Simulation summary

crystal, symmetry, method, result
TlCuHgTeSe, "Pnma, No. 62", r2SCAN+rVV10, crystallographic density D_x 8.44 g/cm^3; formation energy with respect to competing phases 73 meV per atom; cohesive energy E_c 2.68 eV atom⁻¹
TlPbBiF6, "Imm2, No. 44", DFT-r2SCAN, calculated energy band gap 4.32 eV
TiVN2, I41/amd, DFT-r2SCAN, mean atomic volume 9.3 Å³/atom
RbAlSi3O8, Cc, DFT-r2SCAN, net magnetization 0.00 μB per atom
K2Ba4W2O11, "P1, No. 1", DFT-r2SCAN, E_f -2.70 eV atom⁻¹
CaHfF6, Fm-3m, DD-RSH-CAM with spin-orbit coupling, calculated energy band gap 14.44 eV
Gd2GaAsS2, P-3m1, DFT-PBE, net magnetization 0.00 μB per atom
BaBe4O5, "Cmm2, No. 35", DFT-r2SCAN, shear modulus of elasticity 62 GPa; modulus of elasticity 158 GPa
ordered Hf1.5Ti0.5Ni, "Fmm2, No. 42", DFT-PBE, net magnetization 0.00 μB per atom
Be3AlC2, "P63/mmc, No. 194", DFT-PBEsol, mean atomic volume 8.2 Å³/atom
CsMg2AuBi2, "I4/mmm, No. 139", r2SCAN+rVV10, calculated energy band gap 0.39 eV
NaGeB3, Pnnm, DFT-r2SCAN, mean atomic volume 12.3 Å³/atom